Simulation summary

## thermal ALD cycle MoCl4 / purge / HCOOH / purge for Mo on Mo(110), doses: 10 Pa for 2 s then 100 Pa for 10 s, with 5 s purges
a mean-field microkinetic model on optB88-vdW//rev-vdW-DF2 (worse than guessing on published processes) results
remark: this model missed its lab check; no growth of Mo, with solid MoCl2 favoured; that may be false, as this functional puts deposition too far uphill
net Mo growth per cycle (100 °C): 0.00 atoms/nm²
net Mo growth per cycle (200 °C): 0.00 atoms/nm²
net Mo growth per cycle (300 °C): 0.00 atoms/nm²
net Mo growth per cycle (400 °C): 0.00 atoms/nm²

## near-interface H interstitial at coherently strained Al0.25Ga0.75As on GaAs(001), 5.6 Å into the Al0.25Ga0.75As from interface 1, bonded to 1 As + 1 Ga at charge +1, bonded to 1 Al at charge -1
HSE06 hybrid DFT results
remark: one site in one model; this method missed its lab check
transition level above valence band of GaAs (+1/-1): 0.68 eV
transition level below conduction band of GaAs (+1/-1): 0.57 eV
transition level above valence band of Al0.25Ga0.75As (+1/-1): 0.81 eV
transition level below conduction band of Al0.25Ga0.75As (+1/-1): 0.76 eV